| Compound | Space group | Theory | Remark | Calculated bandgap [eV] |
|---|---|---|---|---|
| SrLa2O3(O2) | P63/mmc | hybrid DFT (HSE06) | - | 4.9 |
| rhombohedral ScFeZnO$_{4}$ | R3m, No. 160 | r²SCAN+U+rVV10 | - | 2.0 |
| RbSmO2 | R-3m | DFT (PBE) | 4f levels left out | 3.5 |
| rubidium potassium copper phosphide Rb2KCu3P2 | R-3m, no. 166 | hybrid DFT (HSE06) | - | 2.1 |